DFT results

Calculations on a neutral In vacancy in ScInO3 (space group R32) (40-atom cell) with PBEsol yield a total spin moment per cell of 2.998 μ_B and a largest local spin magnetic moment μ_spin of 0.401 μ_B.
With PBEsol, we obtain for a neutral sodium-site vacancy (VNa) (4-fold site) in monoclinic Na3BN2 (space group #14) (calculated in a cell of 24 atoms) a total spin moment per cell of 1 μ_B and a largest local spin magnetic moment μ_spin of 0.123 μ_B.
Calculations on Li substituting for C (site 1 of 2) in graphite (C) (space group P63/mmc) (3.57% Li) with LDA (remark: doubtful: the cell's symmetry or starting geometry may have kept it from a lower structure) yield a total spin moment per cell of 3 μ_B and a largest local spin magnetic moment μ_spin of 0.262 μ_B.
With PBEsol, we obtain for a neutral potassium-site vacancy (VK) in cubic CsKNiF6 (space group #216) (calculated in a cell of 36 atoms) a total spin moment per cell of 1.002 μ_B and a largest local spin magnetic moment μ_spin of 0.128 μ_B.
With PBEsol, we obtain for Sn substituting for Bi in GdPtBi (space group F-43m) (1 in 8) (remark: doubtful) a total spin moment per cell of 56.33 μ_B and a largest local spin magnetic moment μ_spin of 6.824 μ_B.
With rev-vdW-DF2, we obtain for tin at the antimony position (SnSb) (site 2 of 2) in a sheet of GeSb2Se4 (1 out of 8) (remark: doubtful) a total spin moment per cell of 0.154 μ_B and a largest local spin magnetic moment μ_spin of 0.013 μ_B.
Calculations on a neutral scandium-site vacancy (VSc) (site 2 of 2) in monoclinic YSc2In2N5 (space group #8) (calculated in a cell of 30 atoms) with TPSS (remark: doubtful: the moment doesn't fit the electron count, so bands are partly filled on this k-mesh) yield a total spin moment per cell of 2.383 μ_B and a largest local spin magnetic moment μ_spin of 0.246 μ_B.
With PBEsol, we obtain for a neutral tin-site vacancy (VSn) (6-fold site) in orthorhombic Sn3GeSi2N8 (space group #44) (calculated in a cell of 28 atoms) (remark: doubtful: the moment doesn't fit the electron count, so bands are partly filled on this k-mesh) a total spin moment per cell of 3.016 μ_B and a largest local spin magnetic moment μ_spin of 0.390 μ_B.
Calculations on a neutral H interstitial in wurtzite AlN (space group P63mc) (48-atom cell) with PBE+D3 yield a total spin moment per cell of 1 μ_B and a largest local spin magnetic moment μ_spin of 0.103 μ_B.
Calculations on a neutral arsenic-site vacancy (VAs) (site 2 of 3) in trigonal In4PAs3 (space group #156) (calculated in a cell of 32 atoms) with PBE+D3(BJ) (remark: doubtful) yield a total spin moment per cell of 0.214 μ_B and a largest local spin magnetic moment μ_spin of 0.038 μ_B.
With MS2, we obtain for a neutral magnesium-on-cobalt antisite (MgCo) in cubic Mg2CoO4 (space group #227) (calculated in a cell of 28 atoms) a total spin moment per cell of 6.951 μ_B and a largest local spin magnetic moment μ_spin of 3.146 μ_B.
Calculations on P substituting for C (next to 1 Hf and 3 Si) in HfSiC2 (space group P3m1) (8.33% P) with r2SCAN (remark: doubtful: the moment doesn't fit the electron count, so bands are partly filled on this k-mesh) yield a total spin moment per cell of 0.562 μ_B and a largest local spin magnetic moment μ_spin of 0.090 μ_B.